crystal & space group & method & result \\
\hline
ordered SrTe$_{0.5}$S$_{0.5}$ & R$\bar{3}$m, rhombohedral & r2SCAN & incompressibility 42 GPa \\
Cu$_2$NiTeO$_6$ & I2$_1$2$_1$2$_1$, orthorhombic & r²SCAN+U & mean atomic volume 10.9 A^3/atom \\